CrMn3Zn4 [P4/mmm] by GGA-PBEsol (remark: not the ground state; doubtful) -> density of states within about 0.2 eV of the Fermi level 0.490 states/eV per atom, spin polarisation near the Fermi level -29.54 %